We ran HSE06 ΔSCF on r2SCAN+rVV10 geometries on an Al atom (in C2H6Al; bonded to 2 C, and to 2 O of the surface) of reacted AlMe3 (split into C2H6Al (on Al and O) and CH3 (on Al)) on pristine surface of amorphous Al2O3 (adsorption density 0.90 nm⁻²) (remark: not checked against measurements; one small patch, and a learned potential made the glass; other products may be lower) and found that its core-level Al 2p3/2 binding-energy shift (relative to Al bonded to 3 C in gaseous AlMe3) is 0.70 eV.